Calculated properties

Compound  Case  Functional  Remark  Adsorption-induced change in cell dipole moment, positive with the positive end outward [e Å]  Shift in the adsorption energy due to zero-point vibrations [eV]  Adsorption entropy from harmonic vibrational frequencies at 250 °C and 1 bar [J/(mol K)]
amorphous SiO₂ slab with a surface OH density of 4.1 nm⁻² bearing the O-Ru(CO)₃(tmm·H)* species from addition of Ru(tmm)(CO)₃ to O-H*  H2 adsorbed, 1.45 nm² periodic slab model  r2SCAN+rVV10  one patch of a glass that a learned potential made; the slab has a lower form  -0.01  0.07  -83